Crystal & Symmetry & System & Theory & Calculated lowest direct band-gap energy E$_{dir}$ [eV] \\
\hline
NaCl-type RaO(110) surface & - & 4.0-Å-thick slab & N12-SX & 2.514 \\
Rb$_3$OI & P6$_3$/mmc, hexagonal & - & HSEsol+SOC & 2.016 \\
strontium zinc bismuth hydride (SrZnBiH) & P3m1, trigonal & (11$\bar{2}$0) facet, 11.2-Å-thick slab & HSE12 & 1.938 \\
CoPS & Pca2$_1$, orthorhombic & - & HSE12s & 2.734 \\